Computed values

α-cristobalite SiO₂(101) surface with 4.9 F atoms per nm², surface Si atom (bonded to F and 3 O, and to N of the adsorbate; 1.2 Å below the adsorbate-free surface's top heavy atom) beside intact adsorbed SiMe3(NMe2), coverage 0.61 per nm² by r2SCAN ΔSCF on r2SCAN+rVV10 geometries (remark: its lab check passed, but had no case like this) -> Si 2p3/2 XPS binding energy referred to the vacuum level of the surface before adsorption and calibrated to a single measured peak 109.50 eV, Si 2p3/2 BE shift from the substrate signal -0.28 eV, ΔBE_initial(Si 2p3/2) vs. substrate peak 0.04 eV, final-state contribution to the Si 2p3/2 core-level shift relative to the substrate peak -0.32 eV
bare Si(100) slab with p(2×2) dimer buckling, surface Si atom (bonded to 3 Si, and to Hf of the adsorbate; 0.1 Å below the adsorbate-free surface's top heavy atom; one of 2 alike) beside intact adsorbed HfCl4, coverage 0.85 per nm² by HSE06 ΔSCF on r2SCAN+rVV10 geometries (remark: its lab check passed, but had no case like this; at best metastable, as a reacted form is lower) -> Si 2p3/2 XPS binding energy referred to the vacuum level of the surface before adsorption and calibrated to a single measured peak 103.91 eV, Si 2p3/2 BE shift from the substrate signal -0.38 eV
Ir(111)-(2×2) with 0.25 ML of O in fcc sites, Si atom (bonded to H and 3 Cl, and to O and Ir of the surface) of intact adsorbed SiHCl3, coverage 0.98 per nm² by RPBE ΔSCF on r2SCAN+rVV10 geometries (remark: its lab check passed, but had no case like this; partly dissociated, with a bond stretched by over 18%; at best metastable, as a reacted form is lower) -> Si 2p3/2 core-electron binding energy (CEBE) from E_F on a scale anchored to one measured line 101.04 eV
Ru(0001) (clean surface), Si atom (bonded to N and 3 C; one of 2 alike) of intact adsorbed SiMe3(NHSiMe3), coverage 0.99 per nm² by r2SCAN ΔSCF on r2SCAN+rVV10 geometries (remark: its lab check passed, but had no case like this; at best metastable, as a reacted form is lower) -> Si 2p3/2 core-electron binding energy (CEBE) from E_F on a scale anchored to one measured line 100.56 eV